Computed values

formula, space group, theory, remark, result
triclinic C8H4FN3O3, "P-1, triclinic", r2SCAN+rVV10, -, nearest neighbours (C–C) 1.37 Å
rhombohedral MnCr2GeTe6, "R3, rhombohedral", r2SCAN+rVV10, -, formation energy -0.29 eV per atom
perovskite YGaO3, Pnma, DFT-HSE06, -, calculated least direct gap 5.82 eV; calculated band gap with spin-orbit coupling 5.81 eV
monoclinic Pu2Br2Cl3, "C2/m, monoclinic", r2SCAN+U, -, mean Bader basin volume (Pu) 21.5 Å³; mean Bader basin volume (Br) 32.9 Å³; mean Bader basin volume (Cl) 27.0 Å³
hexagonal CaCu2, "P6/mmm, hexagonal", DFT-r2SCAN, -, mean Bader charge (Ca) 1.38 e; mean Bader charge (Cu) -0.69 e
orthorhombic LaPtAg, "Pnma, orthorhombic", DFT-r2SCAN, -, "electrons per atom (filled shells, La 5d) 2.1; band centre from the Fermi level (filled shells, La 5d) -2.79 eV; electrons per atom (filled shells, La 4f) 0.2; band centre from the Fermi level (filled shells, La 4f) -2.49 eV; electrons per atom (filled shells, Pt 5d) 9.0; band centre from the Fermi level (filled shells, Pt 5d) -3.17 eV"
hexagonal Zr5PdSb3, "P6_3/mcm, hexagonal", DFT-r2SCAN, -, "electrons per atom (filled shells, Zr 4d) 3.2; band centre from the Fermi level (filled shells, Zr 4d) -2.07 eV; electrons per atom (filled shells, Pd 4d) 9.2; band centre from the Fermi level (filled shells, Pd 4d) -3.65 eV; electrons per atom (filled shells, Sb 5s) 1.5; band centre from the Fermi level (filled shells, Sb 5s) -10.28 eV"
monoclinic MgFe2I8, "C2/m, monoclinic", r2SCAN+U+rVV10, -, mean electron effective mass 4.70 electron masses
orthorhombic Ce2Ni7P4, "Pmn2_1, orthorhombic", DFT-r2SCAN, "metallic, and in good metals electrons carry most of the heat", bulk over shear modulus 2.16; longitudinal sound speed 5.63 km/s; transverse sound speed 3.01 km/s; mean sound speed 3.36 km/s; Debye temperature 419 K; minimum lattice thermal conductivity 1.1 W/(m K)
trigonal Li2Pd(OH)6, "P-3, trigonal", r2SCAN+rVV10, -, "electrons per atom (filled shells, Pd 4d) 7.9; band centre from the valence band top (filled shells, Pd 4d) -3.32 eV; electrons per atom (filled shells, O 2p) 5.0; band centre from the valence band top (filled shells, O 2p) -3.12 eV; electrons per atom (filled shells, H 1s) 0.3; band centre from the valence band top (filled shells, H 1s) -5.83 eV"
monoclinic Mg8Pd2In, "C2/m, monoclinic", DFT-r2SCAN, -, interband ε2 (0.5 eV) 111; interband ε2 (0.75 eV) 83; interband ε2 (1 eV) 66; interband ε2 (1.25 eV) 43; interband ε2 (1.5 eV) 31; interband ε2 (2 eV) 14
orthorhombic YbFeON, "Pca2_1, orthorhombic", DFT-r2SCAN, -, largest spin moment within a sphere 3.13 μB; mean spin splitting in the top 1 eV of filled states 0.002 eV; mean spin splitting in the bottom 1 eV of empty states 0.009 eV; best other order less best altermagnet 8.1 meV per magnetic atom